Crystal, Symmetry, System, Functional, Remark, Result
intermediate in the aqueous cleavage of the Si-Si bond of Si(SiH3)F2-SiH3 (a cluster model of silicon) by OH⁻, -, "1 further explicit water, etchant at 1 mol/L, associative path; at this point: adduct", B3LYP-D4/C-PCM, -, Si–Si_LG distance (LG: leaving group) 2.358 Å; Si-O bond length (entering group) 1.690 Å; angle between the newly formed bond and the leaving-group bond 119 deg
water attack that cleaves the Hf–N bond of the oxidized hafnium nitride surface model Hf(OH)3-NHHf(OH)3 in an aqueous medium, -, "+3 explicit H2O, pure H2O, hydrolysis", LC-ωPBE-D3(BJ)/SMD//B3LYP-D4, "this method missed its lab check; includes the metal's uptake of water; the metal may hold too few waters; forms with a further bridge, which can be much lower, were left out", "Gibbs free energy of association of the separated reactants into the reactant complex at 25 °C -183.4 kJ/mol; transition-state Gibbs energy with respect to the separated reactants (Hf–N scission, 25 °C) -111.5 kJ/mol; G(product complex) − G(separated reactants) at 25 °C -210.9 kJ/mol"
"hydroxylated monoclinic ZrO2(-111), with 4.5 bridging OH per nm²", -, "surface Zr atom (bonded to 6 O, and to N of the adsorbate; 1.5 Å below the adsorbate-free surface's top heavy atom; one of 2 alike) beside intact adsorbed HfCp(NMe2)3, coverage 0.75 per nm²", r2SCAN on r2SCAN+rVV10 geometries, "partly dissociated, with a bond stretched by over 18%; at best metastable, as a reacted form is lower; a bond of the surface opens", atoms-in-molecules (AIM) charge on Zr in the ground state 2.64 e; range of initial-state Zr 3d5/2 core-level shifts among like atoms (max − min) 0.21 eV
the reaction CH3OH* → CH3O* + H* on Rh(111) precovered with 1.9 acac per nm², -, "1.57 nm² cell, acac: acetylacetonate", RPBE//rev-vdW-DF2, "the barrier may be too high, as the path starts above the reactants' lowest state", "forward barrier E_a,fwd, referenced to the adsorbed reactant 1.26 eV; reverse activation barrier from the separately adsorbed products 1.04 eV"
4H-SiC, P63mc, "S on C's site next to vanadium (V, which isn't a vacancy) on Si's site, in its lowest form at each charge", hybrid DFT (HSE06), not checked against measurements, "V_rel (q = +2, E_F = VBM) 11.3 Å^3; ΔV_rel (q = +2, E_F = E_C) 12.0 Å^3; slope of defect formation energy vs. (001) biaxial tensile strain, charge state +2, Fermi level at VBM -482 meV/%; strain derivative of the defect formation energy for uniaxial stress along [100] (tensile strain positive), charge state +2, E_F at the VBM, minimum over defect orientations -192 meV/%; formation energy change per unit tensile strain under [100] uniaxial stress, highest value over orientations, q = +2, E_F at the valence band maximum -189 meV/%"
O vacancy near the nitrided SiO2/4H-SiC interface (polar faces), -, "0.6 Å into the amorphous SiO2 from interface 2, the C face, (000-1), of 4H-SiC against nitrided SiO2, total charge 0, reaction: Si-C + H2O → Si-OH + H-C", DFT (r2SCAN), one path at one site in one model; an end point may not be fully relaxed; may include a change elsewhere in the stack; the path dips below its start; not checked against measurements, formation energy of the initial state from the neutral site and gas-phase H2O 0.43 eV
cubic GaP, F-43m, "H_i at the 30° Ga-core Shockley partial, Burgers vector 1/6⟨112⟩, line along ⟨110⟩, glide plane (111), core structure: glide set, with its core atoms paired along the line, one defect per 15.4 Å of line", DFT (r2SCAN), -, "d_NN(H) at the dislocation core, q = +1 1.68 Å; Löwdin charge on H at the dislocation core in charge state +1 -0.13 e; distance r from the core center, most stable site, charge state +1 0.7 Å; excess Voronoi volume of its most stable site in the clean dislocation core, for charge state +1 0.3 %"
"Si–Ge bond-breaking reaction in the etching of SiGe by aqueous HF2⁻ with NH4⁺, modeled by the SiH3-GeH3 cluster", -, "3 extra explicit H2O, [preassociated etchant] = 1 M, associative mechanism", ωB97M-V/C-PCM//B3LYP-D4, "this method missed its lab check; rough, as its top isn't a saddle; ωB97M-V's barriers for Ge and SiGe are far above those from measured etch rates", "ΔG‡(25 °C, largest rise from reactants or any earlier minimum) 83.7 kJ/mol; log10 of the per-bond transition state theory rate in s⁻¹ at 25 °C with 1 M preformed etchant complex -1.9"